## TiGeSiO6 (P2), -1% biaxial strain in the (001) plane
DFT (r2SCAN) results
remark: doubtful
electron effective mass m*: 3.17 m_e

## Ti₂Ni₂InP (R3m)
DFT (r2SCAN) results
remark: doubtful: the gap is so narrow that the bands may be inverted
electron effective mass m*: 0.68 m_e

## GeWS₂Te₂ (P3m1)
rev-vdW-DF2 results
ΔH_f: -0.2 eV/atom

## 2H-copper(I) aluminate
PET-MAD-S 1.6 (machine-learned potential) results
Hill-averaged shear modulus G_H: 93.02 GPa
Hill-averaged Young's modulus: 237.8 GPa
c11: 307.9 GPa
c12: 77.76 GPa
c13: 78.52 GPa
c33: 581.2 GPa

## Rb₃Au₃Sb₂ (R-3m)
DFT (PBE) results
ΔH_f: -0.5 eV/atom

## galaxite (manganese aluminum oxide)
PBEsol+U results
electron effective mass m*: 0.37 m_e

## Mg₂SiO₄ (magnesium orthosilicate) (Pbam), at p = 7.5 GPa
MACE-MPA-0 (machine-learned potential) results
enthalpy difference with respect to the Pnma structure: 102.4 meV atom⁻¹

## SrCaHf₂O₆ (P4/mmm)
PW91 results
remark: doubtful: it includes the strain energy of another functional's geometry
ΔH_f: -3.4 eV/atom